## InCuNa2P2 in P-4m2
GGA-PBE results
density: 3.909 g/cm³
mean distance to the nearest neighbour: 2.732 Å
lattice constant a: 4.134 Å
lattice constant c: 7.116 Å
mean distance from the Cu site to its 12 nearest neighbours: 2.938 Å

## ZnCd2NiMg2 in F222, -1% uniaxial strain along [100]
r²SCAN results
lattice constant a: 5.296 Å
lattice constant b: 8.705 Å
lattice constant c: 18.45 Å
density: 6.208 g/cm³
mean distance to the nearest neighbour: 2.641 Å
shortest distance from Cd to its first shell of neighbours: 2.693 Å

## Hf2Zr3Se10 in C2/m
SevenNet-l3i5 (machine-learned potential) results
remark: doubtful: it relaxed to a cell whose proportions differ from the given one's by over 8%
volume: 23.1 Å³/atom

## α-cristobalite silica in P41212, +2% uniaxial strain along [110], other dimensions held
BKS (force field) results
energy relative to the unstrained cell: 1.056 meV/atom
uniaxial stress, positive in tension: 1.286 GPa

## rutile magnesium fluoride, at 5 GPa
GW (G0W0 from PBEsol) results
calculated smallest direct gap: 11.79 eV
experimental value: MgF2 (P42/mnm) at ambient pressure: band gap = 12.0 eV

## SnVTe4 in P3m1
PBE+D3(BJ) results
density: 6.848 g/cm³
mean distance to the nearest neighbour: 2.828 Å
lattice constant a: 3.939 Å
lattice constant c: 12.27 Å
mean distance from the Te site to its 3 nearest neighbours: 2.831 Å

## AlCrTiC in P-3m1, -1% biaxial strain in the (0001) plane
PET-MAD-S 1.6 (machine-learned potential) results
volume: 12.2 Å³/atom

## TaGeSi in I4mm
PET-OMat-S (machine-learned potential) results
formation energy: -0.26 eV/atom

## GaAlN2 in P3m1, +0.75% biaxial strain in the (0001) plane
GGA-PBE results
strain normal to the (0001) plane: -0.353 %

## MgGdNi4 in F-43m
WC results
spin polarisation near the Fermi level: 0.95 %
largest spin moment on one atom: 6.959 μB

## rock-salt barium oxide, at 2 GPa
r²SCAN results
electron effective mass: 0.47 m_e
experimental value: BaO (phase not stated) at ambient pressure: electron mass = 0.59 m_e (600 K, Hall mobility)

## NiFeN in P4/mmm, +1% biaxial strain in the (001) plane
r²SCAN results
magnetic moment: 0.97 μB/atom